{"compound": "tetragonal GdZnSn2", "space_group": "P4/nmm", "method": "DFT-PBEsol", "bulk elastic modulus [GPa]": 67}
{"compound": "monoclinic Al3Ga3N2P3As", "space_group": "Cm", "method": "PET-OMat-S+D3(BJ) (machine-learned potential)", "bulk elastic modulus [GPa]": 99}
{"compound": "AgIn2SbTe2", "space_group": "Cmc21", "method": "DFT-PBEsol", "bulk elastic modulus [GPa]": 39}
{"compound": "rhombohedral VTa2NbC4", "space_group": "R-3m", "method": "PET-MAD-S 1.6 (machine-learned potential)", "bulk elastic modulus [GPa]": 236}
{"compound": "orthorhombic La4SbSe2S", "space_group": "Imma", "method": "PET-OMat-S (machine-learned potential)", "bulk elastic modulus [GPa]": 64}
{"compound": "monoclinic HfNbCrN3", "space_group": "C2/m", "method": "MACE-MPA-0 (machine-learned potential)", "remark": "not the ground state", "bulk elastic modulus [GPa]": 202}
{"compound": "monoclinic In2GaP2As", "space_group": "Cm", "method": "PET-OMAD-S+D3(BJ) (machine-learned potential)", "bulk elastic modulus [GPa]": 69}
{"compound": "tetragonal Fe4RhPd4", "space_group": "I4/mmm", "method": "PET-OMat-S (machine-learned potential)", "bulk elastic modulus [GPa]": 156}